Simulation summary

DFT-HSE06 run on Si, bismuth-gold pair (BiSi–AuSi), charge -1, spin 1/2, about C1 symmetry, nucleus: Si with 3 Si at 2.32 to 2.36 Å and 1 Au at 2.38 Å, with the most spin (remark: the isotropic part lacks core polarization) finished: principal ²⁹Si hyperfine value (smallest in size) = -83.5 MHz, principal ²⁹Si hyperfine value (middle in size) = -85.0 MHz, principal ²⁹Si hyperfine value (largest in size) = -158 MHz